[PBEsol at r2SCAN's lattice] InP, silicon atom occupying a phosphorus lattice site, charge -1, Td symmetry, local vibrational mode: the only one, 3-fold degenerate: harmonic mode frequency ω (64-site supercell, Brillouin zone sampled at one point) = 355 cm^-1
[rev-vdW-DF2] OH-terminated α-cristobalite SiO2(101) with 4.9 single Si-OH groups per nm², band of the O-H stretch of OH bonded to Hf and Si (one mode per cell) at the reacting site after the step Hf-O-H* + GaMe3 → Hf-O-GaMe2* + CH4 (earlier: HfCl4 binds at O-H and loses Cl as HCl, then H2O replaces the grafted group's Cl with OH, releasing HCl (three times)), cell area 1.6 nm² (remark: such values missed their lab check in r2SCAN+rVV10; the product may have lower forms): ω_harm = 3527 cm^-1
[rev-vdW-DF2] bare In2O3(111) (bixbyite, Ia-3), band of the Mo-Cl stretch of Cl bonded to Mo (one mode per cell) at the reacting site after the step MoO2Cl2 → MoO2Cl* + Cl*, cell area 1.8 nm² (remark: such values missed their lab check in r2SCAN+rVV10; other bonds also changed, which the equation doesn't show; the product may have lower forms): ω_harm = 442 cm^-1
[DFT (PBEsol)] pristine (0001) face of beta-Si3N4, band of the rock of CH3 bonded to N (mixed with the rock of CH3 bonded to C; the 3rd highest in wavenumber of 3 such; 2 modes per cell) at the reacting site after the step Hf(NEtMe)4 → Hf(NEtMe)3* + NEtMe*, cell area 1.5 nm² (remark: such values missed their lab check in r2SCAN+rVV10; the product may have lower forms): intensity-weighted centroid of the harmonic frequencies = 1021 cm^-1
[rev-vdW-DF2] pristine rutile SnO2(110) surface, band of the symmetric Hf-O stretch of O bonded to Hf and two Sn (mixed with the skeletal bend at Sn bonded to six O; one mode per cell) at the reacting site after the step HfCl4 → HfCl3* + Cl*, cell area 1.3 nm² (remark: such values missed their lab check in r2SCAN+rVV10; the product may have lower forms): ω_harm = 631 cm^-1
[r2SCAN+rVV10] adsorbate-free Mo(110), band of the rock of CH3 bonded to N (mixed with the antisymmetric N-C stretch of CH3 bonded to N; the 4th highest in wavenumber of 4 such; one mode per cell) at the reacting site before the step NMe2* → NMe* + CH3* (earlier: NMe2 is adsorbed alone), cell area 1.1 nm² (remark: such values missed their lab check in r2SCAN+rVV10): ω_harm = 1022 cm^-1, ν̃_harm with H replaced by ²H = 795 cm^-1
[RPBE at r2SCAN's lattice] sapphire (Al2O3), interstitial oxygen adjacent to a hafnium atom occupying an aluminum lattice site, charge -1, C1 symmetry, local vibrational mode: the 2nd highest of 3, mostly of atoms other than the defect's O (remark: its lab check passed, but had no case like this): harmonic mode frequency ω (80-site supercell, Brillouin zone sampled at one point) = 940 cm^-1
[DFT (PBEsol)] otherwise H-covered Si(111), band of the Si-Si stretch of SiH3 bonded to Si (mixed with the Si-Si stretch of SiH2 bonded to two Si; motion of the slab's own bonds; one mode per cell) at the reacting site after the step Si2H6(g) → Si2H5* + H* (at two neighbouring top atoms (bare Si and bare Si)), 1.2 nm² cell (remark: the product may have lower forms; less sure, as it couples to atoms that were held): ω_harm = 386 cm^-1
[r2SCAN+rVV10] adsorbate-free Ru(0001), band of the up-and-down vibration of H bonded to three Ru (one mode per cell) at the reacting site after the step SiHMe3 → SiMe3* + H*, cell area 1.0 nm² (remark: such values missed their lab check in r2SCAN+rVV10; the product may have lower forms): ω_harm = 1197 cm^-1, ν̃_harm with H replaced by ²H = 849 cm^-1
[PBEsol at r2SCAN's lattice] ordered Hf0.5Zr0.5O2 in Pc, #7, interstitial oxygen adjacent to a silicon atom occupying a hafnium lattice site, polar orthorhombic phase, Hf and Zr in alternate (001) planes, charge +2, at a 4-fold site of O, C1 symmetry, local vibrational mode: the 3rd highest of 5, mainly a stretch of O-O (remark: its lab check passed, but had no case like this): harmonic vibrational wavenumber = 893 cm^-1
[r2SCAN+rVV10] hydroxylated m-HfO2(-111) with 2.3 terminal and 2.3 bridging OH groups per nm², band of the bend of CH bonded to two C and Hf (the 5th highest in wavenumber of 6 such; 4 modes per cell) at the reacting site after the step O-H* + HfCp2Cl2 → O-Hf(C5H5)2Cl* + HCl, cell area 1.3 nm² (remark: such values missed their lab check in r2SCAN+rVV10; the product may have lower forms): intensity-weighted centroid of the harmonic frequencies = 941 cm^-1, ν̃_harm with H replaced by ²H = 750 cm^-1
[DFT (PBEsol)] a-InGaZnO4 (6.9 OH/nm²), band of the antisymmetric Si-C stretch of CH3 bonded to Si (mixed with the rock of CH3 bonded to Si; skeletal bend at Si bonded to two C and two O; one mode per cell) at the reacting site after the step O-H* + O-SiMe2(NMe2)* → (O)2SiMe2* + HNMe2 (earlier: SiMe2(NMe2)2 binds at O-H and loses NMe2 as HNMe2), cell area 1.2 nm² (remark: such values missed their lab check in r2SCAN+rVV10; one small patch, and a learned potential made the glass; the product may have lower forms): ω_harm = 761 cm^-1